{"formula": "HgLiPO4", "sg": "P-421m, tetragonal", "xc": "r²SCAN", "Pugh ratio (K/G)": 2.94, "longitudinal elastic wave velocity (vl) [km/s]": 4.64, "speed of sound (transverse waves) [km/s]": 2.25, "mean sound velocity vm [km/s]": 2.53, "Debye temp. [K]": 326, "minimum lattice thermal conductivity κ_min [W m⁻¹ K⁻¹]": 0.96}